Formula & Space group & Functional & Remark & Result \\
\hline
Ba$_2$YbWO$_6$ & Fm$\bar{3}$m & r2SCAN & - & largest atomic moment 0.28 μB; magnetisation 0.00 T \\
CsTlPdF$_6$ & F$\bar{4}$3m & HSE06 & - & largest atomic moment 1.46 μB; magnetisation 0.00 T; lead of parallel spins over the best other order -32 meV per magnetic atom \\
BaU$_2$Po$_6$ & Immm & PBE & - & largest atomic moment 2.42 μB; magnetisation 0.00 T; size of the spin polarisation at Fermi level 0.0 %; lead of parallel spins over the best other order -6 meV per magnetic atom \\
Sr2YReO6 & P21/c & r2SCAN & - & largest atomic moment 0.88 μB; magnetisation 0.00 T; lead of parallel spins over the best other order -5 meV per magnetic atom \\
UMnC2 & Pnma & PBE & - & largest atomic moment 1.01 μB; magnetisation 0.28 T; size of the spin polarisation at Fermi level 21 %; lead of parallel spins over the best other order 5 meV per magnetic atom \\
Nb$_3$Co$_5$B$_2$ & P4/mbm & r2SCAN & - & largest atomic moment 1.21 μB; magnetisation 0.60 T; size of the spin polarisation at Fermi level 77 % \\
NaCu$_3$O$_4$ & Pm$\bar{3}$n & r2SCAN & the magnetic order is undecided & largest atomic moment 0.27 μB; magnetisation 0.00 T; size of the spin polarisation at Fermi level 0.0 %; lead of parallel spins over the best other order -3.4 meV per magnetic atom \\
Tl$_2$Mn(PO$_4$)$_2$(OH)$_2$ & P2$_1$/c & r2SCAN+U & the magnetic order is undecided & largest atomic moment 4.25 μB; magnetisation 0.00 T; lead of parallel spins over the best other order -1 meV per magnetic atom \\